First-principles data

Formula, Case, Theory, Remark, Result
clean RuAl(110), "surface Al atom (bonded to 6 Ru and 4 Al, and to C of the adsorbate; level with the adsorbate-free surface's top heavy atom) beside reacted ZnMe2 (split into CH3Zn (on Ru) and CH3 (on Al and Ru)), coverage 1.00 × 10¹⁴ cm⁻²", PBEsol ΔSCF on r2SCAN+rVV10 geometries, "its lab check passed, but had no case like this; other products may be lower", Al 2p3/2 chemical shift referenced to the substrate's own Al 2p3/2 line 0.67 eV
amorphous Al2O3 with 7.2 OH per nm², "surface Al atom (bonded to 5 O, and to O of the adsorbate; 2.0 Å below the adsorbate-free surface's top heavy atom) beside intact adsorbed EtOH, coverage 0.90 per nm²", PBEsol ΔSCF on r2SCAN+rVV10 geometries, "one small patch, and a learned potential made the glass; the surface is metastable, as it has a lower form", Al 2p3/2 chemical shift referenced to the substrate's own Al 2p3/2 line 0.77 eV
clean NiAl(110), "surface Al atom (bonded to 6 Ni and 2 Al, and to N of the adsorbate; 0.3 Å above the adsorbate-free surface's top heavy atom; one of 2 alike) beside intact adsorbed Al(NMe2)3, coverage 1.08 × 10¹⁴ cm⁻²", PBEsol ΔSCF on r2SCAN+rVV10 geometries, "its lab check passed, but had no case like this", Al 2p3/2 chemical shift referenced to the substrate's own Al 2p3/2 line 0.27 eV
"amorphous SiO2 after drying, with 1.4 free OH/nm² and exposed, strained Si centers", "Al atom (bonded to 2 C, and to O of the surface) of intact adsorbed AlMe3, coverage 0.69 × 10¹⁴ cm⁻²", HSE06 ΔSCF on r2SCAN+rVV10 geometries, "not checked against measurements; one small patch, and a learned potential made the glass; the surface is metastable, as it has a lower form; partly dissociated, with a bond stretched by over 18%; at best metastable, as a reacted form is lower", ΔBE(Al 2p3/2) vs. Al bonded to 3 C in AlMe3(g) 0.94 eV
clean AlN(10-10), "surface Al atom (bonded to 3 N, and to Cl of the adsorbate; level with the adsorbate-free surface's top heavy atom; Al-N 1.84 to 1.94 Å, Al-adsorbate Cl 2.24 Å; one of 2 alike) beside intact adsorbed TiCl4, coverage 1.08 × 10¹⁴ cm⁻²", PBEsol ΔSCF on r2SCAN+rVV10 geometries, "its lab check passed, but had no case like this; partly dissociated, with a bond stretched by over 18%", Al 2p3/2 chemical shift referenced to the substrate's own Al 2p3/2 line 1.13 eV